Relaxed structures from a DFT study of the reaction O-Hf(C5H5)(NMe2)2* + O → O-HfO(C5H5)(NMe2)* + NMe2 (ligand's substitution by a radical; following O-H* + HfCp(NMe2)3 → O-Hf(C5H5)(NMe2)2* + HNMe2; the grafted Hf is bonded to one O of the surface) on α-cristobalite SiO2(101) with 4.9 single silanols per nm²

They can include metastable forms, forms that only their symmetry keeps from distorting, and reference structures, such as a clean host or a free molecule. Many lattices were held, and may come from another functional. Learned potentials proposed many of the starting structures, and made any amorphous part.

A slab (9 C, 32 H, 1 Hf, 2 N, 64 O and 32 Si atoms), relaxed in r2SCAN+rVV10 with the first 40 atoms held:
140
Lattice="12.8567 0 0 -2.0524 12.6918 0 0 0 25" pbc="T T F"
H 7.08 2.814 6
H 3.353 5.987 6
H -0.375 9.16 6
H 8.755 12.333 6
H 1.73 0.184 6.474
H 10.859 3.357 6.474
H 7.132 6.53 6.474
H 3.405 9.703 6.474
O 5.86 1.102 7.332
O 2.133 4.275 7.332
O 11.262 7.448 7.332
O 7.535 10.621 7.332
Si 6.589 2.542 7.355
Si 2.862 5.715 7.355
Si -0.866 8.888 7.355
Si 8.264 12.061 7.355
Si 2.254 0.295 7.843
O 9.267 0.518 7.774
Si 11.383 3.467 7.843
O 5.539 3.691 7.774
Si 7.656 6.64 7.843
O 1.812 6.864 7.774
Si 3.929 9.813 7.843
O 10.941 10.037 7.774
O 0 2.816 7.898
O 9.129 5.989 7.898
O 5.402 9.162 7.898
O 1.675 12.335 7.898
Si 5.232 0.017 8.345
O 2.383 1.84 8.29
Si 1.505 3.19 8.345
O 11.512 5.013 8.29
Si 10.634 6.363 8.345
O 7.785 8.186 8.29
Si 6.907 9.536 8.345
O 4.058 11.358 8.29
O 7.806 2.577 8.414
O 4.078 5.75 8.414
O 0.351 8.923 8.414
O 9.481 12.096 8.414
Si 10.777 11.239 8.847
Si 9.11 1.721 8.852
O 10.409 2.68 8.865
Si 5.376 4.888 8.855
O 6.68 5.845 8.867
Si 1.652 8.066 8.856
O 2.955 9.021 8.866
O -0.774 12.191 8.868
O 5.239 0.649 9.839
O 1.512 3.867 9.8
O 10.67 7.005 9.824
O 6.928 10.168 9.827
O 5.18 4.284 10.344
O 10.538 10.661 10.336
O 8.951 1.153 10.355
O 1.467 7.505 10.363
O 0.125 2.158 11.233
Si 0.862 3.602 11.241
O 9.189 5.347 11.218
O 1.739 11.676 11.237
Si 4.595 0.392 11.301
Si 9.984 6.758 11.256
O 5.472 8.52 11.265
Si 6.261 9.936 11.276
O -0.187 4.782 11.591
O 8.97 7.968 11.585
O 5.259 11.154 11.599
O 3.586 1.599 11.687
Si 9.422 1.375 11.891
Si 5.661 4.506 11.877
Si 1.929 7.71 11.904
Si 11.051 10.85 11.857
O -0.343 10.202 12.034
O 7.138 3.904 12.127
O 10.899 0.783 12.167
O 5.775 6.077 12.21
O 3.399 7.099 12.165
O 9.532 2.945 12.265
O 2.055 3.676 12.319
O 2.022 9.268 12.32
O -1.664 12.411 12.256
O 5.756 0.367 12.431
Si 12.458 1.126 12.378
Si 8.678 4.309 12.361
O 11.132 6.768 12.4
Si 4.956 7.458 12.382
O 7.433 9.949 12.393
Si 1.178 10.652 12.366
Si -0.398 5.905 12.74
Si 8.745 9.079 12.744
O 8.363 0.598 12.824
Si 3.322 2.777 12.773
O 0.87 6.905 12.837
O 10.018 10.077 12.841
Si 5.069 12.251 12.782
O 4.632 3.729 12.861
O -0.111 1.802 13.837
O 8.891 5.019 13.819
O 1.328 11.365 13.794
O 5.196 8.059 13.87
H 0.835 1.882 14.065
H 6.107 8.27 14.12
O 2.796 2.204 14.192
H 9.799 4.983 14.157
O -0.731 5.176 14.162
H 8.67 7.403 14.226
O 8.426 8.336 14.159
O 5.022 11.566 14.241
H -0.38 4.285 14.286
H 4.235 11.135 14.624
H 3.289 1.631 14.848
H -1.715 11.447 14.81
H 5.786 0.483 15.116
H 2.125 8.945 15.098
H 5.403 2.203 15.267
H 3.803 8.689 15.553
H -0.542 9.185 15.652
C -1.166 11.323 15.732
Hf 1.346 11.662 15.742
C 5.379 1.236 15.79
C 2.854 9.108 15.901
N 4.018 0.894 16.222
C -0.546 10.131 16.178
N 2.98 10.532 16.207
H 0.789 0.66 16.62
H 6.058 1.31 16.651
C -0.92 12.329 16.689
H 3.638 2.9 16.774
H 2.523 8.535 16.782
H 4.954 10.445 16.953
C 3.571 1.886 17.194
C 3.948 10.761 17.265
C 0.071 10.398 17.429
H 2.538 1.715 17.493
H 3.997 11.822 17.522
C -0.155 11.76 17.741
H 0.624 9.69 18.031
H 4.202 1.861 18.094
H 3.691 10.198 18.176
H 0.201 12.274 18.623

A slab (9 C, 32 H, 1 Hf, 2 N, 64 O and 32 Si atoms), relaxed in r2SCAN+rVV10 with the first 40 atoms held:
140
Lattice="12.8567 0 0 -2.0524 12.6918 0 0 0 25" pbc="T T F"
H 7.08 2.814 6
H 3.353 5.987 6
H -0.375 9.16 6
H 8.755 12.333 6
H 1.73 0.184 6.474
H 10.859 3.357 6.474
H 7.132 6.53 6.474
H 3.405 9.703 6.474
O 5.86 1.102 7.332
O 2.133 4.275 7.332
O 11.262 7.448 7.332
O 7.535 10.621 7.332
Si 6.589 2.542 7.355
Si 2.862 5.715 7.355
Si -0.866 8.888 7.355
Si 8.264 12.061 7.355
Si 2.254 0.295 7.843
O 9.267 0.518 7.774
Si 11.383 3.467 7.843
O 5.539 3.691 7.774
Si 7.656 6.64 7.843
O 1.812 6.864 7.774
Si 3.929 9.813 7.843
O 10.941 10.037 7.774
O 0 2.816 7.898
O 9.129 5.989 7.898
O 5.402 9.162 7.898
O 1.675 12.335 7.898
Si 5.232 0.017 8.345
O 2.383 1.84 8.29
Si 1.505 3.19 8.345
O 11.512 5.013 8.29
Si 10.634 6.363 8.345
O 7.785 8.186 8.29
Si 6.907 9.536 8.345
O 4.058 11.358 8.29
O 7.806 2.577 8.414
O 4.078 5.75 8.414
O 0.351 8.923 8.414
O 9.481 12.096 8.414
Si 9.107 1.721 8.85
O 10.409 2.677 8.865
Si 5.379 4.89 8.852
O 6.679 5.849 8.866
Si 1.651 8.065 8.854
O 2.954 9.02 8.867
Si 10.782 11.239 8.855
O -0.774 12.196 8.866
O 5.245 0.673 9.813
O 1.528 3.832 9.825
O 10.653 7.004 9.824
O 6.892 10.17 9.831
O 8.924 1.151 10.349
O 5.193 4.29 10.341
O 1.449 7.489 10.351
O 10.606 10.672 10.361
O 0.046 2.183 11.232
O 9.148 5.376 11.238
O 1.745 11.693 11.234
Si 4.57 0.429 11.251
Si 0.841 3.595 11.259
Si 9.962 6.778 11.259
O 5.438 8.553 11.308
Si 6.227 9.97 11.29
O 3.53 1.628 11.569
O -0.174 4.809 11.58
O 8.963 8.004 11.581
O 5.23 11.192 11.625
Si 9.381 1.387 11.883
Si 5.648 4.523 11.878
Si 1.916 7.698 11.889
Si 11.066 10.893 11.902
O 3.379 7.071 12.142
O 10.847 0.769 12.159
O 9.515 2.959 12.24
O 7.116 3.917 12.167
O 5.764 6.095 12.211
O -0.318 10.299 12.181
O 2.041 9.264 12.262
O -1.686 12.462 12.274
O 5.725 0.484 12.373
Si 12.394 1.149 12.38
O 1.987 3.605 12.404
Si 8.661 4.322 12.378
O 11.115 6.781 12.396
Si 4.922 7.463 12.398
O 7.416 9.989 12.391
Si 1.24 10.659 12.384
Si 3.318 2.74 12.73
Si -0.415 5.92 12.738
Si 8.73 9.117 12.738
O 8.317 0.637 12.831
O 4.583 3.745 12.82
O 0.85 6.924 12.834
O 10.006 10.108 12.842
Si 4.994 12.316 12.781
O -0.226 1.846 13.84
O 8.901 4.999 13.844
O 1.516 11.344 13.842
O 5.115 8.041 13.902
O 3 1.999 14.149
O -0.763 5.177 14.147
H 2.448 11.342 14.117
H 0.683 1.801 14.171
H 9.818 4.973 14.161
H 6.027 8.223 14.165
O 8.387 8.381 14.153
O 4.701 11.656 14.204
H 3.365 1.113 14.272
H -0.401 4.292 14.281
H 8.713 7.481 14.274
H 8.421 12.01 14.652
H 7.392 1.724 14.932
H 5.761 2.423 14.915
H 7.392 10.697 15.231
C 7.923 11.605 15.548
C 6.579 2.092 15.572
H 10.232 1.583 15.698
H 3.332 9.401 15.66
H 6.967 2.978 16.096
N 7.008 12.572 16.125
Hf 5.057 12.03 16.151
H 8.706 11.295 16.259
N 6.131 1.068 16.516
C 9.74 1.082 16.548
H 5.839 9.026 16.507
C 3.777 9.878 16.522
H 4.234 1.958 16.765
H 9.036 1.785 16.999
C 5.112 9.688 16.96
H 10.525 0.865 17.291
H 2.157 11.192 17.294
C 5.081 1.588 17.362
C 3.169 10.819 17.38
H 4.71 0.82 18.042
H 5.44 2.435 17.967
C 5.325 10.504 18.099
C 4.128 11.213 18.35
H 6.245 10.582 18.663
H 3.974 11.927 19.148

A slab (9 C, 32 H, 1 Hf, 2 N, 64 O and 32 Si atoms), relaxed in r2SCAN+rVV10 with the first 40 atoms held:
140
Lattice="12.8567 0 0 -2.0524 12.6918 0 0 0 25" pbc="T T F"
H 7.08 2.814 6
H 3.353 5.987 6
H -0.375 9.16 6
H 8.755 12.333 6
H 1.73 0.184 6.474
H 10.859 3.357 6.474
H 7.132 6.53 6.474
H 3.405 9.703 6.474
O 5.86 1.102 7.332
O 2.133 4.275 7.332
O 11.262 7.448 7.332
O 7.535 10.621 7.332
Si 6.589 2.542 7.355
Si 2.862 5.715 7.355
Si -0.866 8.888 7.355
Si 8.264 12.061 7.355
Si 2.254 0.295 7.843
O 9.267 0.518 7.774
Si 11.383 3.467 7.843
O 5.539 3.691 7.774
Si 7.656 6.64 7.843
O 1.812 6.864 7.774
Si 3.929 9.813 7.843
O 10.941 10.037 7.774
O 0 2.816 7.898
O 9.129 5.989 7.898
O 5.402 9.162 7.898
O 1.675 12.335 7.898
Si 5.232 0.017 8.345
O 2.383 1.84 8.29
Si 1.505 3.19 8.345
O 11.512 5.013 8.29
Si 10.634 6.363 8.345
O 7.785 8.186 8.29
Si 6.907 9.536 8.345
O 4.058 11.358 8.29
O 7.806 2.577 8.414
O 4.078 5.75 8.414
O 0.351 8.923 8.414
O 9.481 12.096 8.414
Si 5.375 4.888 8.85
Si 9.105 1.719 8.854
O 10.408 2.674 8.865
O 6.679 5.845 8.867
Si 1.656 8.066 8.858
O 2.952 9.027 8.864
Si 10.781 11.241 8.852
O -0.772 12.194 8.866
O 5.271 0.698 9.801
O 1.526 3.835 9.823
O 10.652 6.988 9.831
O 6.886 10.169 9.83
O 5.153 4.275 10.327
O 8.915 1.141 10.352
O 1.506 7.506 10.37
O 10.59 10.687 10.359
Si 4.57 0.448 11.22
O 0.007 2.223 11.234
O 1.75 11.709 11.162
Si 0.832 3.62 11.258
O 9.138 5.413 11.304
Si 9.966 6.805 11.279
O 5.428 8.572 11.341
Si 6.24 9.973 11.297
O 3.519 1.634 11.536
O -0.151 4.856 11.58
O 8.994 8.063 11.557
O 5.243 11.204 11.627
Si 9.364 1.398 11.888
Si 5.628 4.507 11.858
Si 1.946 7.74 11.917
Si 11.057 10.93 11.89
O 7.092 3.877 12.096
O -0.322 10.332 12.143
O 10.828 0.774 12.174
O 9.5 2.972 12.214
O 5.75 6.078 12.174
O 3.401 7.142 12.263
O 2.047 9.318 12.27
Si 1.228 10.703 12.324
O -1.685 12.502 12.253
O 5.702 0.479 12.369
Si 12.371 1.177 12.377
O 1.98 3.6 12.401
Si 8.617 4.318 12.386
O 11.129 6.803 12.406
O 7.435 10.004 12.386
Si 4.979 7.47 12.452
Si 3.309 2.73 12.714
Si -0.393 5.957 12.75
Si 8.762 9.146 12.746
O 4.571 3.735 12.821
O 0.856 6.984 12.845
Si 4.984 12.329 12.77
O 8.296 0.654 12.851
O 10.023 10.156 12.857
O -0.251 1.868 13.84
O 1.482 11.46 13.762
O 8.72 4.908 13.892
O 5.462 7.936 13.916
H 2.426 11.579 13.962
H 3.162 0.981 14.089
O 3.012 1.938 14.114
H 0.665 1.864 14.156
H -0.48 4.266 14.215
O -0.668 5.211 14.168
H 9.573 5.25 14.187
O 8.58 8.407 14.175
O 4.646 11.644 14.18
H 7.721 7.975 14.29
H 5.027 8.534 14.597
H 6.79 10.202 15.044
H 8.041 11.442 15.139
H 2.503 9.316 15.184
H 3.08 7.658 15.373
H 4.983 1.102 15.728
C 7.42 10.768 15.749
C 3.056 8.648 15.853
N 4.409 9.147 16.093
Hf 4.72 11.216 16.121
H 8.075 10.032 16.232
H 1.601 11.512 16.269
C 5.194 0.414 16.537
H 5.204 7.237 16.548
N 6.609 11.495 16.719
H 2.48 8.545 16.785
C 2.443 11.905 16.823
C 5.138 8.245 16.981
H 10.118 0.269 17.123
H 6.156 8.61 17.145
C 6.227 0.555 17.491
H 6.948 1.361 17.527
C 7.425 12.237 17.648
H 4.645 8.154 17.961
C 3.041 11.312 17.964
H 8.089 11.568 18.215
H 8.859 0.093 18.36
H 2.739 10.382 18.427
C 4.111 12.138 18.374
H 4.776 11.945 19.205

A slab (9 C, 32 H, 1 Hf, 2 N, 64 O and 32 Si atoms), relaxed in r2SCAN+rVV10 with the first 40 atoms held:
140
Lattice="12.8567 0 0 -2.0524 12.6918 0 0 0 25" pbc="T T F"
H 7.08 2.814 6
H 3.353 5.987 6
H -0.375 9.16 6
H 8.755 12.333 6
H 1.73 0.184 6.474
H 10.859 3.357 6.474
H 7.132 6.53 6.474
H 3.405 9.703 6.474
O 5.86 1.102 7.332
O 2.133 4.275 7.332
O 11.262 7.448 7.332
O 7.535 10.621 7.332
Si 6.589 2.542 7.355
Si 2.862 5.715 7.355
Si -0.866 8.888 7.355
Si 8.264 12.061 7.355
Si 2.254 0.294 7.843
O 9.266 0.518 7.774
Si 11.383 3.467 7.843
O 5.539 3.691 7.774
Si 7.656 6.64 7.843
O 1.812 6.864 7.774
Si 3.929 9.813 7.843
O 10.942 10.037 7.774
O 0 2.816 7.898
O 9.129 5.989 7.898
O 5.402 9.162 7.898
O 1.675 12.335 7.898
Si 5.232 0.017 8.345
O 2.383 1.84 8.29
Si 1.505 3.19 8.345
O 11.512 5.013 8.29
Si 10.634 6.363 8.345
O 7.785 8.186 8.29
Si 6.907 9.536 8.345
O 4.058 11.358 8.29
O 7.806 2.577 8.414
O 4.078 5.75 8.414
O 0.351 8.923 8.414
O 9.48 12.096 8.414
Si 9.109 1.722 8.852
O 10.409 2.678 8.866
Si 5.376 4.891 8.861
O 6.681 5.846 8.866
Si 1.65 8.065 8.854
O 2.955 9.018 8.867
Si 10.778 11.239 8.851
O -0.773 12.19 8.867
O 5.222 0.621 9.849
O 1.535 3.874 9.797
O 10.666 7.007 9.823
O 6.955 10.168 9.824
O 10.548 10.669 10.345
O 8.937 1.158 10.356
O 5.182 4.337 10.371
O 1.444 7.488 10.351
O 0.138 2.147 11.176
Si 0.875 3.592 11.232
O 9.18 5.353 11.219
O 5.466 8.508 11.221
Si 4.6 0.397 11.327
Si 9.985 6.759 11.257
Si 6.265 9.921 11.253
O 1.746 11.683 11.351
O -0.19 4.761 11.576
O 8.977 7.974 11.592
O 5.257 11.144 11.555
O 3.605 1.617 11.691
Si 9.42 1.384 11.887
Si 5.647 4.536 11.914
Si 1.909 7.685 11.89
Si 11.052 10.865 11.871
O 10.902 0.799 12.139
O 3.39 7.083 12.12
O -0.349 10.208 12.062
O 7.126 3.936 12.154
Si 12.46 1.148 12.344
O 9.512 2.95 12.271
O 2.044 3.653 12.335
O 5.767 6.106 12.302
O 2.018 9.236 12.307
O -1.663 12.43 12.258
O 5.798 0.405 12.421
Si 8.671 4.323 12.371
O 11.137 6.756 12.395
Si 4.928 7.483 12.362
O 7.406 9.929 12.4
Si 1.176 10.615 12.438
Si -0.403 5.875 12.733
Si 8.741 9.083 12.749
Si 5.084 12.245 12.735
O 8.381 0.583 12.827
Si 3.321 2.765 12.806
O 0.871 6.868 12.832
O 9.995 10.103 12.841
O 4.613 3.751 12.882
O -0.134 1.891 13.776
O 8.909 5.034 13.825
O 5.11 8.219 13.814
O 1.32 11.206 13.916
H 0.806 1.968 14.033
O -0.744 5.132 14.145
H 4.859 10.509 14.096
O 2.819 2.161 14.209
H -0.444 4.216 14.23
H 9.821 4.993 14.151
H 8.704 7.417 14.241
H 6.011 8.214 14.171
O 8.43 8.34 14.166
O 4.957 11.469 14.158
H 1.353 0.018 14.915
H 3.248 1.496 14.863
H 10.722 11.685 14.924
H 3.044 8.851 15.237
H 5.704 0.469 15.334
C -1.39 12.163 15.574
H 5.271 2.137 15.748
Hf 1.268 11.348 15.889
C 5.185 1.088 16.071
C 2.744 9.374 16.137
H 0.146 0.222 16.19
N 3.781 0.69 16.183
H 4.32 10.941 16.352
N -0.674 11.187 16.384
H 10.518 9.907 16.511
H 0.867 8.327 16.723
C 3.425 10.467 16.731
C 1.6 9.096 16.924
H 5.715 0.992 17.031
H 3.143 2.554 16.959
C 3.108 1.484 17.208
C -1.592 10.388 17.161
H 2.059 1.19 17.296
H -1.066 9.605 17.707
C 2.706 10.857 17.886
H 10.713 11.004 17.887
C 1.581 10.012 18.006
H 3.581 1.357 18.194
H 2.963 11.674 18.547
H 0.828 10.073 18.779

A slab (9 C, 32 H, 1 Hf, 2 N, 64 O and 32 Si atoms), relaxed in r2SCAN+rVV10 with the first 40 atoms held:
140
Lattice="12.8567 0 0 -2.0524 12.6918 0 0 0 25" pbc="T T F"
H 7.08 2.814 6
H 3.353 5.987 6
H -0.375 9.16 6
H 8.755 12.333 6
H 1.73 0.184 6.474
H 10.859 3.357 6.474
H 7.132 6.53 6.474
H 3.405 9.703 6.474
O 5.86 1.102 7.332
O 2.133 4.275 7.332
O 11.262 7.448 7.332
O 7.535 10.621 7.332
Si 6.589 2.542 7.355
Si 2.862 5.715 7.355
Si -0.866 8.888 7.355
Si 8.264 12.061 7.355
Si 2.254 0.294 7.843
O 9.266 0.518 7.774
Si 11.383 3.467 7.843
O 5.539 3.691 7.774
Si 7.656 6.64 7.843
O 1.812 6.864 7.774
Si 3.929 9.813 7.843
O 10.942 10.037 7.774
O 0 2.816 7.898
O 9.129 5.989 7.898
O 5.402 9.162 7.898
O 1.675 12.335 7.898
Si 5.232 0.017 8.345
O 2.383 1.84 8.29
Si 1.505 3.19 8.345
O 11.512 5.013 8.29
Si 10.634 6.363 8.345
O 7.785 8.186 8.29
Si 6.907 9.536 8.345
O 4.058 11.358 8.29
O 7.806 2.577 8.414
O 4.078 5.75 8.414
O 0.351 8.923 8.414
O 9.48 12.096 8.414
Si 9.109 1.721 8.851
O 10.409 2.679 8.865
Si 5.376 4.891 8.861
O 6.681 5.846 8.866
Si 1.65 8.065 8.854
O 2.955 9.018 8.867
Si 10.778 11.238 8.852
O -0.773 12.19 8.867
O 5.222 0.624 9.848
O 1.534 3.872 9.799
O 10.664 7.008 9.822
O 6.956 10.169 9.823
O 10.547 10.67 10.346
O 8.936 1.157 10.355
O 5.184 4.336 10.37
O 1.445 7.49 10.352
O 0.132 2.149 11.176
Si 0.872 3.592 11.233
O 9.177 5.355 11.219
O 5.465 8.511 11.219
Si 4.599 0.398 11.325
Si 9.983 6.761 11.257
Si 6.264 9.924 11.251
O 1.747 11.682 11.346
O 5.257 11.149 11.548
O -0.19 4.763 11.577
O 8.977 7.977 11.591
O 3.604 1.617 11.691
Si 9.419 1.384 11.886
Si 5.647 4.538 11.913
Si 1.909 7.686 11.891
Si 11.052 10.865 11.871
O 10.9 0.797 12.138
O 3.39 7.085 12.124
O -0.348 10.21 12.061
O 7.125 3.936 12.155
Si 12.457 1.148 12.343
O 9.512 2.951 12.266
O 2.04 3.647 12.339
O 5.768 6.108 12.297
O 2.018 9.238 12.309
O -1.664 12.431 12.257
O 5.796 0.407 12.42
Si 8.671 4.324 12.371
O 11.136 6.758 12.394
Si 4.929 7.485 12.361
O 7.406 9.934 12.396
Si 1.177 10.618 12.437
Si -0.404 5.878 12.734
Si 8.738 9.087 12.748
Si 5.083 12.246 12.73
O 8.377 0.586 12.826
Si 3.322 2.766 12.806
O 0.87 6.87 12.832
O 9.995 10.104 12.843
O 4.612 3.754 12.879
O -0.138 1.89 13.776
O 8.909 5.032 13.825
O 5.116 8.222 13.813
O 1.322 11.214 13.913
H 0.799 1.965 14.038
O -0.747 5.135 14.146
H 4.872 10.504 14.088
O 2.83 2.162 14.214
H -0.442 4.222 14.236
H 9.82 4.991 14.153
H 8.702 7.426 14.248
H 6.015 8.21 14.173
O 8.418 8.345 14.164
O 4.954 11.466 14.15
H 1.386 0.026 14.903
H 3.276 1.507 14.864
H 10.757 11.692 14.928
H 3.034 8.849 15.201
H 5.752 0.495 15.327
C -1.356 12.182 15.57
H 5.31 2.158 15.746
Hf 1.3 11.363 15.886
C 5.234 1.108 16.068
C 2.751 9.369 16.108
H 0.179 0.25 16.174
N 3.833 0.7 16.187
H 4.35 10.915 16.314
N -0.64 11.219 16.396
H 10.549 9.947 16.556
H 0.866 8.345 16.711
C 3.454 10.45 16.699
C 1.614 9.102 16.908
H 5.77 1.015 17.024
H 3.198 2.563 16.97
C 3.163 1.492 17.216
C -1.559 10.441 17.192
H 2.114 1.2 17.305
H -1.034 9.67 17.757
C 2.755 10.844 17.864
H 10.75 11.076 17.905
C 1.62 10.014 17.994
H 3.638 1.362 18.201
H 3.032 11.653 18.526
H 0.877 10.081 18.776

A slab (7 C, 26 H, 1 Hf, 1 N, 65 O and 32 Si atoms, net moment 1 μB), relaxed in r2SCAN+rVV10 with the first 40 atoms held:
132
Lattice="12.8567 0 0 -2.0524 12.6918 0 0 0 25" pbc="T T F"
H 7.08 2.814 6
H 3.353 5.987 6
H -0.375 9.16 6
H 8.755 12.333 6
H 1.73 0.184 6.474
H 10.859 3.357 6.474
H 7.132 6.53 6.474
H 3.405 9.703 6.474
O 5.86 1.102 7.332
O 2.133 4.275 7.332
O 11.262 7.448 7.332
O 7.535 10.621 7.332
Si 6.589 2.542 7.355
Si 2.862 5.715 7.355
Si -0.866 8.888 7.355
Si 8.264 12.061 7.355
Si 2.254 0.294 7.843
O 9.266 0.518 7.774
Si 11.383 3.467 7.843
O 5.539 3.691 7.774
Si 7.656 6.64 7.843
O 1.812 6.864 7.774
Si 3.929 9.813 7.843
O 10.942 10.037 7.774
O 0 2.816 7.898
O 9.129 5.989 7.898
O 5.402 9.162 7.898
O 1.675 12.335 7.898
Si 5.232 0.017 8.345
O 2.383 1.84 8.29
Si 1.505 3.19 8.345
O 11.512 5.013 8.29
Si 10.634 6.363 8.345
O 7.785 8.186 8.29
Si 6.907 9.536 8.345
O 4.058 11.358 8.29
O 7.806 2.577 8.414
O 4.078 5.75 8.414
O 0.351 8.923 8.414
O 9.48 12.096 8.414
Si 10.773 11.241 8.847
Si 9.104 1.72 8.85
O 10.41 2.672 8.867
Si 5.381 4.895 8.85
O 6.682 5.852 8.864
Si 1.65 8.064 8.857
O 2.954 9.019 8.867
O -0.77 12.182 8.87
O 1.561 3.799 9.836
O 10.69 7.007 9.822
O 6.963 10.175 9.822
O 5.23 0.615 9.853
O 8.877 1.155 10.344
O 10.493 10.686 10.338
O 5.214 4.333 10.353
O 1.454 7.493 10.359
O 0.177 2.061 11.244
O 9.292 5.263 11.191
O 5.479 8.495 11.19
Si 4.629 0.38 11.338
Si 0.93 3.495 11.289
Si 10.042 6.696 11.258
Si 6.288 9.898 11.251
O 1.781 11.657 11.345
O -0.126 4.685 11.609
O 8.985 7.864 11.613
O 5.281 11.103 11.598
O 3.641 1.594 11.729
Si 9.433 1.32 11.856
Si 5.717 4.55 11.877
Si 1.931 7.664 11.898
O -0.354 10.153 11.925
Si 11.035 10.818 11.851
O 10.902 0.677 11.973
O 7.191 3.933 12.108
O 3.42 7.077 12.111
O 9.56 2.875 12.286
O 5.833 6.119 12.264
Si 4.961 7.473 12.342
O 2.011 9.217 12.34
O 5.828 0.372 12.428
Si 12.419 1.07 12.384
O 2.076 3.546 12.424
Si 8.745 4.264 12.352
O 11.2 6.707 12.39
O 7.442 9.864 12.388
Si 1.143 10.584 12.378
O -1.682 12.344 12.369
Si -0.349 5.811 12.746
Si 8.757 8.996 12.743
O 8.416 0.537 12.838
O 4.681 3.793 12.84
O 0.913 6.824 12.842
O 10.033 9.991 12.831
Si 5.107 12.216 12.764
Si 3.436 2.759 12.852
O 12.513 1.806 13.814
O 8.974 4.995 13.799
O 5.156 8.206 13.796
O 1.115 11.193 13.865
H 9.884 4.946 14.133
H 6.063 8.19 14.135
H 4.892 10.498 14.147
H -0.433 4.147 14.229
O -0.697 5.078 14.161
H 8.689 7.346 14.243
O 8.445 8.279 14.176
O 4.97 11.46 14.201
O 3.351 2.202 14.354
H 0.316 1.392 14.475
H -1.124 8.905 14.649
H 2.551 1.685 14.655
O 1.417 0.689 15.263
H 10.02 10.796 15.491
Hf 0.128 11.716 15.477
C -1.036 9.469 15.569
C 10.912 10.478 16.013
H 3.811 12.018 16.093
H 2.867 10.542 16.324
H 4.419 1.614 16.502
H 0.836 8.684 16.462
C -0.01 9.355 16.523
C 3.044 11.542 16.723
N 1.841 12.324 16.7
C -1.474 10.975 17.249
C 4 0.946 17.273
H 3.011 1.337 17.514
C -0.266 10.298 17.558
H 3.441 11.476 17.744
H 10.923 11.763 17.829
H 4.661 0.952 18.145
H 0.33 10.44 18.45

A slab (7 C, 26 H, 1 Hf, 1 N, 65 O and 32 Si atoms, net moment 1 μB), relaxed in r2SCAN+rVV10 with the first 40 atoms held:
132
Lattice="12.8567 0 0 -2.0524 12.6918 0 0 0 25" pbc="T T F"
H 7.08 2.814 6
H 3.353 5.987 6
H -0.375 9.16 6
H 8.755 12.333 6
H 1.73 0.184 6.474
H 10.859 3.357 6.474
H 7.132 6.53 6.474
H 3.405 9.703 6.474
O 5.86 1.102 7.332
O 2.133 4.275 7.332
O 11.262 7.448 7.332
O 7.535 10.621 7.332
Si 6.589 2.542 7.355
Si 2.862 5.715 7.355
Si -0.866 8.888 7.355
Si 8.264 12.061 7.355
Si 2.254 0.294 7.843
O 9.266 0.518 7.774
Si 11.383 3.467 7.843
O 5.539 3.691 7.774
Si 7.656 6.64 7.843
O 1.812 6.864 7.774
Si 3.929 9.813 7.843
O 10.942 10.037 7.774
O 0 2.816 7.898
O 9.129 5.989 7.898
O 5.402 9.162 7.898
O 1.675 12.335 7.898
Si 5.232 0.017 8.345
O 2.383 1.84 8.29
Si 1.505 3.19 8.345
O 11.512 5.013 8.29
Si 10.634 6.363 8.345
O 7.785 8.186 8.29
Si 6.907 9.536 8.345
O 4.058 11.358 8.29
O 7.806 2.577 8.414
O 4.078 5.75 8.414
O 0.351 8.923 8.414
O 9.48 12.096 8.414
Si 1.649 8.062 8.848
Si 10.774 11.238 8.842
Si 9.111 1.72 8.857
O 10.41 2.68 8.864
Si 5.379 4.891 8.854
O 6.68 5.85 8.865
O 2.952 9.02 8.869
O -0.773 12.185 8.872
O 5.23 0.664 9.817
O 1.558 3.836 9.823
O 10.696 7.017 9.816
O 6.882 10.171 9.841
O 1.447 7.443 10.326
O 10.493 10.652 10.319
O 8.986 1.149 10.367
O 5.205 4.309 10.351
O 0.219 2.095 11.24
O 9.267 5.307 11.185
Si 4.654 0.425 11.305
Si 0.941 3.547 11.278
Si 10.041 6.726 11.252
Si 6.321 9.941 11.342
O 1.873 11.671 11.344
O 5.543 8.52 11.363
O -0.128 4.707 11.635
O 9.01 7.909 11.612
O 3.607 1.597 11.68
Si 1.979 7.63 11.842
O -0.263 10.135 11.793
Si -1.736 10.785 11.798
O 5.328 11.122 11.813
Si 9.503 1.365 11.892
Si 5.724 4.507 11.875
O 3.449 6.994 12.029
O 7.204 3.891 12.081
O 10.981 0.757 12.152
O 2.112 9.19 12.217
O -1.581 12.333 12.243
O 5.893 0.537 12.325
O 9.615 2.935 12.268
Si 8.74 4.288 12.337
O 5.854 6.071 12.257
Si 1.224 10.538 12.301
Si 12.549 1.052 12.364
O 2.091 3.6 12.409
O 11.204 6.731 12.38
Si 4.964 7.413 12.396
O 7.559 9.948 12.389
Si -0.336 5.868 12.745
Si 3.414 2.744 12.817
O 4.698 3.73 12.85
O 0.944 6.852 12.823
Si 8.841 9.041 12.758
O 10.154 9.994 12.835
Si 5.101 12.356 12.846
O 8.477 0.601 12.865
O 0.004 1.682 13.847
O 8.937 5.021 13.788
O 1.162 11.038 13.818
O 4.996 7.979 13.92
H 0.955 1.783 14.038
H 9.838 4.981 14.139
O -0.683 5.192 14.192
H 8.682 7.372 14.221
O 8.559 8.33 14.195
O 3.063 2.112 14.26
H 5.846 8.277 14.263
O 4.754 11.844 14.34
H -0.272 4.339 14.37
H 3.749 1.529 14.727
H 4.124 12.451 14.808
H 10.782 12.23 15.137
H -1.255 10.651 15.242
H 3.104 8.746 15.366
O 4.654 0.441 15.494
Hf 1.67 11.551 15.628
C -1.502 11.559 15.793
C 2.678 9.312 16.187
N -0.314 12.239 16.242
H 0.6 8.543 16.329
H 0.81 1.4 16.467
H 10.708 11.313 16.646
C 1.372 9.207 16.697
H 4.383 10.64 16.765
C 3.365 10.318 16.936
C 1.493 0.736 17.013
H 2.427 1.258 17.219
C 1.233 10.158 17.745
C 2.473 10.832 17.9
H 0.993 0.471 17.955
H 0.35 10.305 18.354
H 2.691 11.62 18.608
